DFT results

Sc4O in Pm-3m, no. 221, Hf_{Sc} center (12-fold site), substitution level 1/32
functional: DFT-HSE06
energy of substitution: -0.1 eV

SrY2O4 in Cmcm, no. 63, Ca_{Sr} center, substitution level 1/4
functional: DFT-HSE06
remark: doubtful: it includes the strain energy of another functional's geometry
energy of substitution: -0.1 eV

Ag2Al2STe3 in C2, P substituting for S, 1 in 6
functional: MACE-MPA-0 (machine-learned potential)
energy of substitution: 1.2 eV

PdZn7 in Fm-3m, no. 225, Co_{Pd} center, substitution level 1/4
functional: MS1
remark: doubtful: it includes the strain energy of another functional's geometry
energy of substitution: 1.2 eV

stannite-type Cu2ZnSiSe4, In_{Zn} center, substitution level 1/4
functional: MACE-MPA-0 (machine-learned potential)
energy of substitution: 0.6 eV

Pt2CuIn4 in R-3m, no. 166, Pd_{Pt} center, substitution level 1/8
functional: DFT-HSE06
energy of substitution: 0.2 eV

CrPd9Ag2 in P4/mmm, Ti substituting for Cr, 1 in 4
functional: BEEF-vdW
remark: not the ground state; doubtful: it includes the strain energy of another functional's geometry
energy of substitution: -2.5 eV

Ga4TeS3 in P3m1, Bi substituting for Te, 1 in 4
functional: r²SCAN+D3(BJ)
remark: doubtful
energy of substitution: 1.1 eV

MoSi2-type Ti2Pd in I4/mmm, Pt substituting for Ti, 1 in 18
functional: PET-MAD-S 1.6 (machine-learned potential)
energy of substitution: -1.1 eV

YZrGe in I4/mmm, no. 139, As_{Ge} center, substitution level 1/10
functional: DFT-HSE06
energy of substitution: -1.1 eV

Cu2ZnSnS4 in Pmn2_1, no. 31, Hg_{Zn} center, substitution level 1/4
functional: MACE-MPA-0 (machine-learned potential)
energy of substitution: 1.3 eV

Ba2Bi2O2Se3 in C2/m, no. 12, Ge_{Bi} center, substitution level 1/6
functional: DFT-PBEsol
energy of substitution: 0.7 eV

CdSnPAs in I2_12_12_1, no. 24, Si_{As} center, substitution level 1/10
functional: DFT-PBEsol
remark: doubtful: it relaxed to a cell whose proportions differ from the given one's by over 8%
energy of substitution: 1.2 eV

Cs3Ag3P2 in R-3m, no. 166, Cd_{Ag} center, substitution level 1/12
functional: BEEF-vdW
remark: doubtful: it includes the strain energy of another functional's geometry
energy of substitution: 0.8 eV

Sr3ZnN in R-3m, Al substituting for Zn, 1 in 7
functional: DFT-r2SCAN
energy of substitution: -0.2 eV

YScSe2 in R-3m, Te substituting for Se, 1 in 14
functional: r²SCAN+D3(BJ)-ATM
energy of substitution: 1.2 eV